DFT results

| Compound | Space group | Case | Functional | Remark | Result |
|---|---|---|---|---|---|
| tetragonal Ag3 Al1 Ca2 Ga4 | P-4m2 | V<sub>Ag</sub><sup>0</sup> defect (5-fold site), 30-atom cell | HSEsol | - | density of states within about 0.4 eV of the Fermi level 0.382 states/eV per atom |
| orthorhombic Co2 Ni1 Rb2 S4 | Fmmm | Au<sub>Ni</sub> defect, 1 in 4 | r²SCAN | - | net spin moment of the cell 9 μB; largest spin moment on one atom 1.072 μB |
| monoclinic Ru1 Se1 Sn1(010) slab | P2<sub>1</sub>/c | 9.4 Å film | GGA-PBEsol | - | work function 4.50 eV |
| tetragonal As1 In4 P2 Sb1 | I-42m | S<sub>As</sub> defect, 1 in 4 | PBEsol+D3 | - | computed gap between filled and empty levels 0.000 eV |
| Rb5Co2O4 | P-1 | - | HSE | doubtful | computed widest gap near the Fermi level 2.292 eV |
| Pd5CdP | P4/mmm | neutral Pd-on-Cd antisite, 28-atom cell | r²SCAN | - | mean outward shift of the defect site's first shell of neighbours -0.029 Å; largest shift of a host atom 0.038 Å |
| trigonal Pt1 S4 Ti1 | P-3m1 | V<sub>Pt</sub><sup>0</sup> defect, 24-atom cell | rev-vdW-DF2 | - | density of states within about 0.4 eV of the Fermi level 0.413 states/eV per atom |
| cubic Co | Fm-3m | - | PBEsol+DMFT | - | largest lasting moment of a d shell in the paramagnet 0.603 μB; largest instantaneous moment of a d shell 1.575 μB; mass enhancement of the quasiparticles 1.964 |
| tetragonal Cd1 Pb2 Sn1 Te4 | P4mm | V<sub>Cd</sub><sup>0</sup> defect, 32-atom cell | r²SCAN | - | density of states within about 0.4 eV of the Fermi level 0.385 states/eV per atom |
| tetragonal Cd2 S1 Se1(110) slab | I4<sub>1</sub>/amd | 3.9 Å film | HISS | - | computed smallest direct gap 2.180 eV |
| 2H-CuAlO2 | P63/mmc | B substituting for Cu, 1 in 8 | DFT-LDA | doubtful: it includes the strain energy of another functional's geometry | substitution energy 2.30 eV |
| orthorhombic Cs1 P1 S3 | Immm | V<sub>Cs</sub><sup>0</sup> defect, 40-atom cell, from the pure elements | revTPSS | doubtful: it includes the strain energy of another functional's geometry | formation energy 4.16 eV |
| trigonal Co2 La6 Ni1(10-10) slab | P-31m | 11.9 Å film | r²SCAN | doubtful: it includes the strain energy of another functional's geometry | surface energy 0.93 J/m² |
| triclinic Hf1 Mg1 Zn11 | P-1 | - | optB88-vdW | - | density of states within about 0.4 eV of the Fermi level 0.225 states/eV per atom |
| TiAlV2C4 | P-1 | neutral Al vacancy, 32-atom cell | HSE | - | density of states within about 0.4 eV of the Fermi level 0.190 states/eV per atom |
| CuAsSe2 | Pnma | sheet, 2 layers | r2SCAN+rVV10 | - | electron affinity 4.63 eV |